Calculated properties

A 2D sheet of monoclinic Bi₂Sb₄STe₈ (space group Cm) (2 layers thick) was studied in HSE06+D3, where its calculated band gap equals 0.80 eV.
Within r2SCAN+D3(BJ)-ATM, monoclinic Bi₂Si₂O₇ (space group C2/m) is found to have a hole mass (harmonic mean over directions) of 0.941 m_e.
Within r2SCAN, a neutral Ca vacancy defect in tetragonal calcium gold antimonide Ca₄Au₃Sb (space group I4/mmm) (simulation box of 32 atoms) is found to have a mean outward shift of the defect site's first shell of neighbours of 0.051 Å and a largest shift of a host atom of 0.764 Å.
Within PBEsol, Nb-site In in tetragonal niobium nitride Nb₄N₅ (space group I4/m) (1-in-16 replacement) is found to have a density of states within about 0.4 eV of the Fermi level of 0.244 states/eV per atom.